According to r2SCAN meta-GGA, Sc8FeBi2 (Immm) has a volume of 22.4 A^3/atom.

According to r2SCAN+rVV10, Cs2KUS4 (P2/m) has a volume of 31.6 A^3/atom.

According to r2SCAN meta-GGA, Mo3MnB4 (Pmm2) has an absorption cross section per unit volume of a small sphere in water from 400 to 700 nm of 14 μm²/μm³ and an absorption cross section per unit volume of a small sphere in water from 700 to 1350 nm of 4.2 μm²/μm³.

At the r2SCAN meta-GGA level, Fe4Ni4Rh5 (I4/m) shows a μ_Fe of 3.27 μB and a μ_Ni of 0.86 μB.

According to r2SCAN meta-GGA, BaAu3Sn (P4/nmm) has an absorption cross section per unit volume of a small sphere in water from 400 to 700 nm of 24 μm²/μm³ and an absorption cross section per unit volume of a small sphere in water from 700 to 1350 nm of 6.7 μm²/μm³.

According to r2SCAN+rVV10, TlAgIrBr6 (P312) has a μ_Tl of 0.05 μB, a μ_Ag of 0.13 μB, a μ_Ir of 0.21 μB and a μ_Br of 0.06 μB.

At the r2SCAN meta-GGA level, YSc2Cu4Ge2Si2 (Immm) shows a Cu–Si nearest-neighbor distance of 2.43 angstrom, a nearest-neighbour spacing d(Ge–Ge) of 2.46 angstrom, a Sc–Si nearest-neighbor distance of 2.83 angstrom and an Y–Ge nearest-neighbor distance of 2.86 angstrom.

At the r2SCAN+U+rVV10 level, SrMnCl5 (C2/c) shows an E_hull of 50 meV atom⁻¹ and a mass density of 2.86 g/cm³.